compound, space group, case, functional, result
WMo3Se6Te2, Cm, -, r2SCAN+rVV10, cell parameter a 6.720 angstrom; b-axis length 26.93 angstrom; lattice parameter c 3.360 angstrom
UNi4Zn, No. 216, "substitutional Ga on the Zn site, sublattice concentration 1/4", r2SCAN meta-GGA, cell parameter a 6.798 angstrom; average distance from the dopant site to its 16 nearest neighbors 2.853 angstrom; atomic volume change ΔΩ/Ω0 0.273 %
Sc2ZrN2, No. 166, "substitutional In on the Sc site, sublattice concentration 1/14", r2SCAN meta-GGA, cell parameter a 3.233 angstrom; lattice parameter c 24.06 angstrom; average distance from the dopant site to its 3 nearest neighbors 2.716 angstrom; atomic volume change ΔΩ/Ω0 0.381 %
AuAg2In, No. 123, "substitutional Pb on the In site, sublattice concentration 1/8", r2SCAN meta-GGA, cell parameter a 4.154 angstrom; lattice parameter c 4.311 angstrom; average distance from the dopant site to its 12 nearest neighbors 3.034 angstrom; atomic volume change ΔΩ/Ω0 1.307 %
RhNiSi2, P4mm, "Ge substituting for Si (next to 4 Ni, 2 Rh and 4 Si), 1 in 16", r2SCAN meta-GGA, cell parameter a 3.186 angstrom; lattice parameter c 4.920 angstrom; average distance from the dopant site to its 10 nearest neighbors 2.577 angstrom; atomic volume change ΔΩ/Ω0 0.771 %
Cr2Rh5, -, "film, in (001) orientation,, approximately 10 Å in thickness, {11-23}-oriented with respect to the parent hexagonal axes", DFT (PBEsol), cell parameter a 4.596 angstrom; b-axis length 11.62 angstrom; mean nearest-neighbour distance 2.487 angstrom; height difference Δz between the highest and lowest atoms 9.296 angstrom
Ta2NbMo2S10, No. 1, "substitutional N on the S site (site 5 of 10), sublattice concentration 1/20", r2SCAN+D3(BJ), cell parameter a 3.270 angstrom; b-axis length 6.351 angstrom; lattice parameter c 14.15 angstrom; average distance from the dopant site to its 3 nearest neighbors 2.023 angstrom; atomic volume change ΔΩ/Ω0 -0.401 %
TiSi3TaC5, No. 156, "substitutional N on the C site (site 2 of 5), sublattice concentration 1/20", r2SCAN meta-GGA, cell parameter a 3.172 angstrom; lattice parameter c 13.31 angstrom; average distance from the dopant site to its 4 nearest neighbors 1.961 angstrom; atomic volume change ΔΩ/Ω0 -0.575 %